{"compound": "melt-quenched amorphous InGaZnO₄ (quench rate 270 K/ps)", "system": "O atom (bonded to 2 In and 2 Zn; 2.81 Å from the defect) at interstitial H (charge -1; as a hydroxyl; nearest metals Zn at 2.2 Å, Zn at 2.3 Å, In at 2.5 Å, In at 2.6 Å and In at 2.7 Å)", "method": "HSE06 on r2SCAN geometries", "remark": "such values missed their lab check; a learned potential made the glass; metals trap two of the electrons, and in HSE06 such forms are almost never as stable as charge +1; includes a lasting rearrangement of the glass", "quadrupole coupling C_Q of ¹⁷O [MHz]": -1.72}